First-principles data

formula; system; method; remark; O K-edge XAS peak cross-section (1st of 3 peaks) [Mb]; σ_abs at O K-edge peak 2 of 3 [Mb]; O K-edge XANES peak cross-section (peak 3 of 3) [Mb]
InGaZnO4 in a low-density amorphous state at 5.24 g/cm³; "O atom (neighbours Ga at 1.87 Å (which has 4 O), In at 2.02 Å (4 O), Zn at 2.17 Å (4 O); 1.84 Å from the defect) at an O vacancy (charge +2; the missing O was bonded to 1 In, 2 Ga and 1 Zn; nearest metals Ga at 1.9 Å, Ga at 2.0 Å, Zn at 2.1 Å, In at 2.5 Å and Zn at 3.7 Å), 1 eV broadening, energies calibrated against the measured ZnO peak"; r²SCAN with half a core hole; "not checked against measurements; a learned potential made the glass; includes a lasting rearrangement of the glass"; 0.85; 0.80; 0.79